With rev-vdW-DF2, we obtain for the reaction COOH* → CO2* + H* on Mo(110) (remark: this method missed its lab check) an activation barrier from the adsorbed reactant of 0.70 eV.
Calculations on the reaction Ru(acac)2(CO)2* → Ru(acac)(CO)2* + acac* on Ru(0001) precovered with 1.3 acac per nm² (1.59 nm² cell, acac: acetylacetonate) with r2SCAN+rVV10//rev-vdW-DF2 (remark: the same calculation in rev-vdW-DF2 missed its lab check on clean surfaces' barriers; the barrier may be too high, as the path starts above the reactants' lowest state; the saddle is mainly another motion than the bond's breaking) yield an activation barrier from the adsorbed reactant of 1.10 eV.